DFT results

compound  method  remark  log10 of an upper bound on the high-pressure rate constant in s⁻¹ at 200 °C  log10 of an upper bound on the high-pressure rate constant in s⁻¹ at 300 °C  log10 of an upper bound on the high-pressure rate constant in s⁻¹ at 400 °C
gas-phase reaction Zr(tBu)Cl3 → ZrCl3 + tBu  a collision-limit estimate on r²SCAN-D4//PBE0-D3(BJ)  not checked against measurements  -6.3  -1.8  1.4
gas-phase reaction Hf(NMe2)(OMe)3 → Hf(NMe2)(OMe)2 + OMe  a collision-limit estimate on ωB97M-V//PBE0-D3(BJ)  not checked against measurements  -34.8  -25.4  -18.8